Calculated properties

| Formula | Space group | Case | Functional | Site spin magnetisation (Voronoi-cell integration) [electrons] |
|---|---|---|---|---|
| diamond cubic Si | Fd-3m | Al on Si's site next to interstitial C, charge 0, spin 1/2, about C2v symmetry, nucleus: Si with 4 Si at 2.35 to 2.36 Å, 8.95 Å from the atom with the most spin, mean of 4 alike | DD-PBE0 on HSE06 geometries | 0.003 |